When NaErSe2 [R-3m] is calculated with DFT-r2SCAN, the heat of formation is -1.99 eV atom⁻¹. We ran r2SCAN+rVV10 on C13H11N3O [P-1] and found that its electric field gradient Vzz at O is -12.7 ×10²¹ V/m², its oxygen electric field gradient (EFG) asymmetry parameter is 0.75, its O NQCC (absolute value) is 7.83 MHz and its highest NQR transition frequency for O is 2.16 MHz. We ran r2SCAN+U on CsBa2Cr2F11 [I4/mmm] and found that its number of electrons in occupied 2p states per F atom is 5.7 and its band center ε_2p − E_VBM of occupied F states is -3.41 eV. We ran DFT-r2SCAN on CoNi5Rh2 [Pbam] and found that its dNN(Co–Rh) is 2.51 Å and its shortest Ni–Ni distance is 2.51 Å. When NaSc2UO6 [R3] is calculated with r2SCAN+U, the unsigned on-site spin magnetic moment (U, w/ SOC) is 0.83 Bohr magnetons and the total spin moment (SOC included) is 0.93 μB per formula unit. We ran DFT-r2SCAN on CoRh2Ir [I-4m2] and found that its unscreened free-carrier plasma energy ħω_p is 6.15 eV, its minimum unscreened plasma energy over polarizations is 5.84 eV, its negative of the ratio of the real to the imaginary part of the permittivity at 633 nm is 0.58, its solar absorptivity of the opaque material is 24 %, its VLT (10 nm film) is 8 % and its bandwidth of hyperbolic dispersion is 0.00 eV. When Ca6Zn5In [Cmmm] is calculated with DFT-r2SCAN, the plasma frequency is 4.78 eV, the rms electron group velocity at EF is 6.15 ×10⁵ m/s, the product of resistivity and mean free path is 14.4 ×10⁻¹⁶ Ω m², the lowest Drude plasma frequency is 4.43 eV, the maximum Drude plasma frequency is 5.19 eV and the ρλ product along the best axis is 12.2 ×10⁻¹⁶ Ω m². When Ag5Zn2Al5 [C2/m] is calculated with DFT-r2SCAN, the plasma frequency is 5.81 eV, the rms electron group velocity at EF is 8.54 ×10⁵ m/s, the product of resistivity and mean free path is 13.5 ×10⁻¹⁶ Ω m², the lowest Drude plasma frequency is 5.09 eV, the maximum Drude plasma frequency is 6.57 eV and the ρλ product along the best axis is 11.4 ×10⁻¹⁶ Ω m².